Computed values

Calculations on CsCl-type YTl (Pm-3m, #221) (r2SCAN-relaxed structure) with r2SCAN + Boltzmann transport with a constant mean free path (remark: not checked against measurements) yield an orbital contribution to the transverse MR ratio (3-axis avg., B·λ = 100 T·nm) of 0.69 %, an orbital contribution to the transverse MR ratio (3-axis avg., B·λ = 1000 T·nm) of 39 %, a longitudinal orbital magnetoresistance Δρ/ρ at Bℓ = 100 T nm, averaged over three axes of 0.37 % and a longitudinal orbital magnetoresistance Δρ/ρ at Bℓ = 1000 T nm, averaged over three axes of 17 %.

With r2SCAN+SOC + Boltzmann transport with a constant mean free path, we obtain for CaPtSb (Pnma) (r2SCAN structure, axes b < a < c) (remark: not checked against measurements) an orbital contribution to the transverse MR ratio (3-axis avg., B·λ = 100 T·nm) of 2.9 %, an orbital contribution to the transverse MR ratio (3-axis avg., B·λ = 1000 T·nm) of 68 %, a longitudinal orbital magnetoresistance Δρ/ρ at Bℓ = 100 T nm, averaged over three axes of 0.71 % and a longitudinal orbital magnetoresistance Δρ/ρ at Bℓ = 1000 T nm, averaged over three axes of 15 %.